Calculated properties

crystal & method & q_Bader(ads) [e] & adsorbate-induced work function change, one adsorbate per 0.93 nm² [eV] & highest adsorbate normal-mode frequency (harmonic approximation) [1/cm] \\
\hline
CH3CO/Ru(10-11) adsorption system & rev-vdW-DF2 & -0.67 & -0.33 & 3041 \\